Calculated properties

gas-phase reaction e + W(PH3) → W⁺ + PH3 + 2e
functional: CCSD(T)//ωB97X-D3(BJ)
remark: not checked against measurements; a ground state's spin is unsure; the neutral has a lower form
thermodynamic energy threshold E_thr at 0 K: 8.50 eV